First-principles data

Compound & Symmetry & Functional & Resistivity–mean free path product along the worst axis [×10⁻¹⁶ Ω m²] \\
\hline
Ti2Ir3Pt3 & Pmmm, no. 47 & DFT (r2SCAN) & 15.8 \\
LaCe2Pd2Cu2Si4 & Immm & DFT (r2SCAN) & 23.2 \\
Ba2Au3Zn4Ga & P-4m2 & DFT (r2SCAN) & 35.2 \\
Co5Zn2GeB2 & P4/mbm, no. 127 & DFT (r2SCAN) & 38.6 \\